{"compound": "Sc4WRu5(110) surface", "space_group": "P4/mmm", "system": "6.6 Å film", "method": "HISS", "WF [eV]": 4.31}
{"compound": "LiC12", "space_group": "P6/mmm", "system": "sheet, 3 layers", "method": "r2SCAN+D3(BJ)", "remark": "doubtful", "WF [eV]": 3.32}
{"compound": "Fe4Ni5", "system": "(100) film, about 11 Å thick ({110} on the underlying cubic axes)", "method": "mBEEF", "WF [eV]": 4.10}
{"compound": "Hf2Pt2GaBi", "space_group": "I-42d", "system": "(110) surface, 8.9 Å film", "method": "GGA-PBEsol", "WF [eV]": 4.13}
{"compound": "HfNb2TiO8(100) surface", "space_group": "Cmm2", "system": "10.1 Å film", "method": "r2SCAN+D3(BJ)", "WF [eV]": 4.24}
{"compound": "VMo4Si3", "system": "(101) film, about 11 Å thick (on the ordered crystal's own axes)", "method": "HSE06", "WF [eV]": 4.32}
{"compound": "Ta2VSi2", "space_group": "P4/mbm", "system": "(100) surface, 12.9 Å film", "method": "r²SCAN", "WF [eV]": 4.43}
{"compound": "LiLaAg2P2(10-10) surface", "space_group": "P-3m1", "system": "7.4 Å film", "method": "GGA-PBEsol", "remark": "doubtful", "WF [eV]": 4.49}
{"compound": "Sr3MgIn2", "space_group": "P4/mmm", "system": "(110) surface, 5.7 Å film", "method": "r2SCAN+SOC", "WF [eV]": 2.61}
{"compound": "ScInAl", "system": "(11-20) film, about 14 Å thick, with Ga for the outermost Al", "method": "optB88-vdW", "WF [eV]": 4.37}
{"compound": "CaLa2Te3", "system": "(10-10) film, about 12 Å thick ({211} on the underlying cubic axes)", "method": "GGA-PBEsol", "WF [eV]": 3.24}
{"compound": "Fe3Ni2", "space_group": "Pmna", "system": "(100) surface, 6.0 Å film", "method": "HSE06", "remark": "doubtful: the cells may be in different spin or electronic states, so their differences needn't come from the stated change", "WF [eV]": 4.70}
{"compound": "La2Rh2Ga(110) surface", "space_group": "Cmce", "system": "10.1 Å film", "method": "r²SCAN", "WF [eV]": 3.08}
{"compound": "GdLa2O3(10-10) surface", "space_group": "P-3m1", "system": "6.1 Å film", "method": "HSE06", "WF [eV]": 3.12}
{"compound": "CaIn3Bi2", "space_group": "C2/c", "system": "(110) surface, 11.2 Å film", "method": "HSE06", "WF [eV]": 4.19}
{"compound": "SrPtCuAl5", "space_group": "Imm2", "system": "(010) surface, 7.3 Å film", "method": "BEEF-vdW", "WF [eV]": 4.03}